Calculated properties

r2SCAN predicts that BaScGa (P4/nmm) has a mean Bader basin volume (Ba) of 33.1 Å³, a mean Bader basin volume (Sc) of 14.7 Å³ and a mean Bader basin volume (Ga) of 44.9 Å³.
r²SCAN+rVV10 predicts that CmHCl2 (R3m) has a mean Bader basin volume (Cm) of 17.8 Å³, a mean Bader basin volume (H) of 6.9 Å³ and a mean Bader basin volume (Cl) of 28.8 Å³.